Calculated properties

Bi$_{3}$TaO$_{7}$ (Cmcm); r2SCANh; calculated lowest direct bandgap 3.28 eV; bandgap calculated with spin–orbit coupling (SOC) 2.46 eV; theoretical density 9.70 g/cm^3; energy relative to the most stable decomposition products 52 meV/atom; vs measured: Bi3TaO7 (phase not stated): density = 9.327 g/cm³ (from XRD lattice parameters)
AlAgNa2As2 (Ibam, #72); DFT-HSE06; calculated lowest direct bandgap 1.10 eV; theoretical density 4.30 g/cm^3; energy relative to the most stable decomposition products -32 meV/atom
B$_{2}$O$_{3}$ (diboron trioxide) (P3$_{1}$21); DFT-HSE06; calculated lowest direct bandgap 8.28 eV
SrAl$_{4}$O$_{7}$ (strontium dialuminate) (C2/c); DFT-HSE06; calculated lowest direct bandgap 5.55 eV; vs measured: SrAl4O7 (C2/c): optical gap = 5.11 eV (powder, doped with 15% Dy3+, combustion synthesis, UV absorption)
InAl4Bi2Sb3 (R3m); HSE06+D3; calculated lowest direct bandgap 1.11 eV; theoretical density 5.55 g/cm^3; energy relative to the most stable decomposition products 53 meV/atom
PF$_{3}$ (phosphorus(III) fluoride) (Pnma); DFT-HSE06; calculated lowest direct bandgap 7.28 eV
(NOF$_{2}$)(BF$_{4}$) (P1); DFT-HSE06; calculated lowest direct bandgap 4.12 eV
HgWSe2 (P-6m2); HSE06+D3; calculated lowest direct bandgap 1.07 eV; theoretical density 10.66 g/cm^3
HgGa$_{2}$SiAs$_{4}$ (I$\bar{4}$2m); DFT-HSE06; calculated lowest direct bandgap 0.88 eV; bandgap calculated with spin–orbit coupling (SOC) 0.78 eV; theoretical density 5.91 g/cm^3; energy relative to the most stable decomposition products 15 meV/atom
zinc-blende ZnS; DFT-HSE06; calculated lowest direct bandgap 3.43 eV; vs measured: band gap = 3.8 eV (sphalerite, p-type)
CaO2 (C2/c); DFT-HSE06; calculated lowest direct bandgap 5.27 eV
CeHfO4 (P2/c); DFT-HSE06; calculated lowest direct bandgap 3.60 eV; bandgap calculated with spin–orbit coupling (SOC) 3.44 eV; theoretical density 8.39 g/cm^3; energy relative to the most stable decomposition products 50 meV/atom